Task: estimate the MS-B86bl result for CdZn$_2$STe$_2$ (C222) (biaxial ε$_∥$ = -2%, (001) plane).
Answer: density of states within about 0.2 eV of the Fermi level 0.008 states/eV per atom

Task: estimate the PET-OMat-S (machine-learned potential) result for Sc3BiN (Pm-3m).
Answer: bulk modulus 92 GPa